Calculated properties

Formula & System & Theory & Remark & Result \\
\hline
scission of surface-bound W(CO)6 into surface-bound W(CO)5 and CO on W(110) & - & RPBE//rev-vdW-DF2 & the path may rise further; only an estimate, as no saddle converged; the reactant is unbound in this method, so this means little & forward barrier Ea,fwd, referenced to the adsorbed reactant 1.00 eV \\
free-standing Hf0.5Zr0.5O2 slab (parent phase: monoclinic P21/c, orientation: (010), cation layers: 6) & Hf and Zr in alternate planes, with 1 × (O added as a peroxide) on each face per 27 Å² cell & HSE06 on r2SCAN+rVV10 geometries & not checked against measurements; the k-mesh can miss a band edge & ionization energy averaged over both surfaces 8.91 eV; electron affinity referenced to the mean vacuum level of the two surfaces 3.71 eV; calculated band-gap energy (counting any surface states) 5.21 eV \\